hexagonal GePdPt (P6₃mc) / DFT-r2SCAN / N(E) within ~0.2 eV of E_F 0.312 states/eV per atom
tetragonal gallium monoxide (GaO) (P4₁2₁2), (001) slab, thickness t = 11.2 Å / DFT-PBEsol / WF 5.3 eV
pucherite (bismuth orthovanadate), (010) slab, thickness t = 11.9 Å / HISS / calculated E_g^dir 4.547 eV
tetragonal CHf₄N₄Zr (I4mm), Cᵢ×, cell size N_atoms = 50 / DFT-HSE06 / N(E) within ~0.4 eV of E_F 0.218 states/eV per atom
hexagonal C₂Hf₃Sb (P6₃/mmc), Hfᵢ×, relative to the pure elements, supercell of 36 atoms / DFT-PBEsol (remark: doubtful: the cell, or its vacuum, may be too small for this result) / ΔE_f 4.8 eV
monoclinic zirconium triselenide (ZrSe₃) (P2₁/m), B_Se (site 3 of 3), sublattice concentration 1/24 / rVV10 / N(E) within ~0.4 eV of E_F 0.173 states/eV per atom
tetragonal FeMn₂Ni (P4/mmm), Ru_Fe, sublattice concentration 1/8 / DFT-r2SCAN / lattice constant a 2.888 Å / unit-cell parameter c 5.853 Å / average nearest-neighbor distance at the 8-coordinate dopant site 2.538 Å / relative change in mean atomic volume 1.346 %
gamma-gallium(II) selenide (R3m), Pb_Ga (site 2 of 2), sublattice concentration 1/14 / PET-OMat-S+D3(BJ) (machine-learned potential) / ΔE_sub 1.4 eV
monoclinic AsSn₃Te₂ (001) (C2/m), thickness t = 13.1 Å / DFT-r2SCAN / specific surface energy 0.2 J/m2
PdAu3Sn6 (P3m1), (11-20) surface, 6.8 Å film / DFT-r2SCAN / mean nearest-neighbour distance 2.727 Å / film thickness (nucleus to nucleus) 5.108 Å / shortest nearest-neighbor distance 2.618 Å
orthorhombic ordered W₀.₅Mo₀.₅S₁.₅Se₀.₅ (Pmn2₁), sheet, 2-layer-thick film / DFT (LDA) (remark: doubtful) / ionization potential 5.9 eV
cubic potassium hexafluoronickelate (K₂NiF₆) (Fm3̄m), (110) slab, thickness t = 5.7 Å / DFT-PBEsol / specific surface energy 0.2 J/m2
Mg5La4Y (P4/mmm) / PET-OMat-S (machine-learned potential) / Voigt–Reuss–Hill shear modulus 16.08 GPa / VRH Young's modulus 41.62 GPa / second-order elastic constant C11 39.87 GPa / second-order elastic constant C12 31.31 GPa / second-order elastic constant C13 29.91 GPa / second-order elastic constant C33 41.94 GPa
HfTe, (11-20) film, film thickness ~7 Å / optB86b-vdW / conduction band minimum below the vacuum level 3.8 eV
tetragonal CaLa₂N₄Th (I4/mmm), Ce_Th, sublattice concentration 1/4 / r2SCAN+rVV10+SOC / ΔE_sub 0.6 eV
orthorhombic CsPSSe₂ (Immm), Cl_Se, sublattice concentration 1/16 / DFT-r2SCAN / lattice constant a 7.415 Å / unit-cell parameter b 9.333 Å / unit-cell parameter c 9.748 Å / average distance from the dopant atom to the nearest neighboring atom 2.761 Å / relative change in mean atomic volume -1.038 %